Compound & Symmetry & Functional & Result \\
\hline
K2NiF4-type Ba$_{2}$RuO$_{4}$ & I4/mmm & r²SCAN & interband contribution to ε$_{2}$ at 3 eV 2.5; interband contribution to ε$_{2}$ at 5 eV 2.5 \\
rhombohedral SrPd$_{2}$Pt & R$\bar{3}$m & r²SCAN & unscreened Drude plasma energy 2.58 eV; smallest eigenvalue of the unscreened plasma frequency tensor 2.40 eV; energy of the lowest-lying plasmon 8.53 eV; plasmonic figure of merit −ε′/ε″ at 633 nm 0.18; solar energy absorption of an opaque layer 41 %; light transmittance τ$_{v}$ of a 10 nm layer 25 % \\
rhombohedral Sr$_{3}$GdRhO$_{6}$ & R$\bar{3}$c & r²SCAN & main component V$_{zz}$ of the EFG tensor at Sr 4.46 ×10²¹ V/m²; asymmetry parameter η of the Sr EFG tensor 0.76; size of the Sr NMR quadrupolar coupling C$_{Q}$ 32.9 MHz; highest NQR transition frequency for Sr 5.22 MHz; main component V$_{zz}$ of the EFG tensor at Gd -35.8 ×10²¹ V/m²; asymmetry parameter η of the Gd EFG tensor 0.00 \\
hexagonal WMoTe$_{3}$Se & P$\bar{6}$m2 & HSE & computed bandgap energy 0.38 eV \\
rhombohedral NaCaBr$_{3}$ & R$\bar{3}$ & r²SCAN+rVV10 & main component V$_{zz}$ of the EFG tensor at Na 0.134 ×10²¹ V/m²; asymmetry parameter η of the Na EFG tensor 0.00; size of the Na NMR quadrupolar coupling C$_{Q}$ 0.336 MHz; highest NQR transition frequency for Na 0.168 MHz; main component V$_{zz}$ of the EFG tensor at Ca 0.182 ×10²¹ V/m²; asymmetry parameter η of the Ca EFG tensor 0.00 \\
cubic HfTiMoRh & F$\bar{4}$3m & r²SCAN & interband contribution to ε$_{2}$ at 3 eV 23; interband contribution to ε$_{2}$ at 5 eV 11 \\
Cu15InAl4 & P4/mmm & r²SCAN & copper 3d occupation number per atom 9.7; copper 3d band centre (filled states only, Fermi level at zero) -3.46 eV; indium 5s occupation number per atom 1.3; indium 5s band centre (filled states only, Fermi level at zero) -6.59 eV; indium 5p occupation number per atom 2.7; indium 5p band centre (filled states only, Fermi level at zero) -4.00 eV \\
tetragonal Mg$_{2}$ZnSn & P4/mmm & r²SCAN & zinc 3d density of states at the Fermi energy per eV per zinc atom 0.008; tin 5s density of states at the Fermi energy per eV per tin atom 0.032; tin 5p density of states at the Fermi energy per eV per tin atom 0.47 \\